zinc-blende ZnS [F-43m], P on S's site, charge +3, atom: P with 2 S at 2.17 to 2.18 Å and 2 Zn at 2.35 to 2.47 Å, part of the defect by PBEsol ΔSCF on r2SCAN geometries (remark: such values missed their lab check, which had only other elements) => P 2p binding energy minus that of phosphorus substituting for sulfur in charge state -1 4.24 eV
Al₂O₃/In-terminated InP(001), added P atom (bonded to 2 O at 1.54 to 1.70 Å and 1 P at 2.36 Å; 0.4 Å into the InP from the interface) at P on In's site (charge 0; 0.4 Å into the InP from the interface) in a stack by PBEsol ΔSCF on HSE06 geometries (remark: atoms' shifts narrowly missed their lab check; one small model of the interface; this charge may be bound only by the small cell) => P 2p CLS vs. the mean BE in the defect-free InP interior 2.32 eV, initial-state term of the P 2p XPS chemical shift, measured from the mean peak position within the InP layer of the defect-free model 1.39 eV, P 2p core-level shift due to final-state screening, measured from the interior average of the InP with the defect absent 0.93 eV
GaP (gallium phosphide), vacancy on the phosphorus sublattice, charge +3, atom: P with 4 Ga at 2.29 to 2.41 Å, 3.9 Å from the defect by HSE06 ΔSCF on r2SCAN geometries (remark: such values missed their lab check, which had only other elements; one k-point can split like atoms by about 0.3 eV) => ΔEB(P 2p) relative to the perfect crystal 0.97 eV
tetragonal O₄SiZr [I4₁/amd, #141], fluorine-phosphorus pair (F_O–P_Si), charge 0, atom: P with 3 O at 1.57 to 1.59 Å and 1 Si at 2.34 Å, part of the defect by PBEsol ΔSCF on r2SCAN geometries (remark: such values missed their lab check, which had only other elements) => P 2p binding energy minus that of phosphorus substituting for silicon in charge state +1 -2.21 eV